DFT results

triclinic MgRb4O3 in P-1 was studied in DFT-HSE06, where its calculated E_gap equals 2.72 eV.
Within DFT-PBEsol, cubic IrZrLiSi in F-43m is found to have a magnetic moment of 0.00 μ_B/atom.
monoclinic TaZrC in C2/m was studied in DFT-r2SCAN, where its formation energy per atom equals -0.66 eV atom⁻¹.
trigonal CdThAs2 in P3m1 was studied in r2SCAN+rVV10, where its crystallographic density D_x equals 7.29 g/cm3, its energy relative to competing phases equals 130 meV atom⁻¹ and its energy of cohesion equals 4.30 eV atom⁻¹.
Within HSE06+D3, orthorhombic UGeTe4 in Cmc2_1 is found to have a calculated direct band gap of 1.15 eV, a crystallographic density D_x of 7.70 g/cm3 and an energy relative to competing phases of 32 meV atom⁻¹.
Within r2SCAN+U+rVV10, NaAgNi2V2O8 in P-1 is found to have a magnetic moment of 0.00 μ_B/atom.
Within DFT-r2SCAN, hexagonal Ta16CsC8P4Se8 in P-6m2 is found to have a volume per atom of 18.4 Å^3/atom.
tetragonal Hf3H2S2 in I4_1/acd (face: (0 0 1)) was studied in DFT-r2SCAN (remark: with most of the surface rearranged), where its Wulff-shape surface energy Σγ_hkl A_hkl/ΣA_hkl equals 0.65 J/m², its elongation of the Wulff shape equals 1, its formation energy at a particle size of 5 nm equals -0.883 eV atom⁻¹ and its area fraction of {001} facets in the Wulff shape equals 33 %.